Calculated properties

Crystal; Case; Functional; Remark; Calculated band gap [eV]
Ruddlesden-Popper Sr5Ti4O13 with 1 Ca for Sr in 2 formula units; stress-free, space group P1; HSE06 on r2SCAN+rVV10 geometries; not checked against measurements; 3.37